First-principles data

HSE06 predicts that an Ag-on-Zn substitution adjacent to a Si-on-Zn substitution in B4 zinc(II) oxide (charge +2, spin 1/2, about C1 symmetry, nucleus: Zn with 4 O at 1.94 to 2.13 Å, 3.39 Å from the atom with the most spin) (remark: the isotropic part lacks core polarization) has an isotropic part of the zinc-67 hyperfine coupling of -7.80 MHz and a Zn-67 anisotropic HFCC A$_{dip}$ (A∥ = A$_{iso}$ + 2A_dip) of -0.90 MHz.